DFT results

Task: estimate the PBEsol result for a (100) slab of orthorhombic GeSi2Sn in Ama2, No. 40 (12.1 Å film, hydrogen-capped).
Answer: conduction band minimum below the vacuum level 3.82 eV

Q: What does PBEsol+D3(BJ) give for a (11-20) slab of trigonal HgMg2S4Zn in P3m1, No. 156 (9.9 Å film)?
A: The conduction band minimum below the vacuum level is 3.81 eV.

Task: estimate the r2SCAN+rVV10 result for a (100) slab of orthorhombic O4TaY in Pmn21, No. 31 (5.3 Å film).
Answer: conduction band minimum below the vacuum level 2.62 eV

Task: estimate the HSE06 result for a 2D slab of I2Se2Zr.
Answer: conduction band minimum below the vacuum level 4.21 eV

Q: What does rMS-RPBEl give for a (110) slab of tetragonal GeMgN2 in I-42d, No. 122 (5.0 Å film)?
A: The conduction band minimum below the vacuum level is 3.13 eV.

Task: estimate the SCAN+rVV10 result for a 2D slab of monoclinic F8MgSb2 in C2/m, No. 12 (1 layer).
Answer: conduction band minimum below the vacuum level 1.34 eV

Task: estimate the r2SCAN+rVV10 result for a 2D slab of monoclinic BrPoRh in C2/m, No. 12 (1 layer).
Answer: conduction band minimum below the vacuum level 3.95 eV

Q: What does SCAN give for a 2D slab of triclinic In2S2SeSi in P-1, No. 2 (2 layers)?
A: The conduction band minimum below the vacuum level is 2.98 eV.